DFT results

H-terminated Si(100)-(2×1) (one H per dimer atom), C atom (in C2H4O2; bonded to 3 H and C) of reacted acetic acid (inserted into a surface Si-Si bond), coverage 0.85 per nm² | HSE06 ΔSCF on r²SCAN+rVV10 geometries (remark: other products may be lower) | C 1s binding energy (referenced to the vacuum level of the adsorbate-free surface, calibrated to one measured line): 289.69 eV